Within PET-OMat-S+D3(BJ) (machine-learned potential), trigonal Bi$_4$S$_4$ICl$_3$ (P3m1, #156) is found to have a bulk modulus of 20 GPa.
monoclinic InClBr$_2$ (Cm, #8) was studied in r2SCAN+rVV10 (remark: doubtful: it includes the strain energy of another functional's geometry), where its E$_f$ equals -1.30 eV atom⁻¹.
AgSc4Zr (P4/mmm) was studied in optB88-vdW, where its E$_f$ equals -0.07 eV atom⁻¹.
monoclinic GeClBr (C2/m, #12) was studied in rVV10 (remark: doubtful: it relaxed to a cell whose proportions differ from the given one's by over 8%), where its V/N equals 28.4 Å³ per atom.